First-principles data

1. bare α-quartz SiO2(0001), closed by siloxane bridges, etch step (*O)SiF3 + Cl2(g) → *OCl + SiClF3(g) (Cl2 breaking the last Si-O back bond; once the site has reacted with 3 HF), 1.44 nm² cell: HSE06-D3(BJ)//r2SCAN+rVV10 (remark: one edge is a state of the slab's back) E_LUMO − E_vac of the slab (after the step, any gaseous product desorbed) -3.01 eV